crystal  lab value  theory  ρ_calc [g/cm³]  N(EF) [per eV per atom]
cubic Laves phase Cr2Hf  Cr2Hf (C14, P63/mmc): density = 10.2 g/cm³  OFR2  10.82  0.53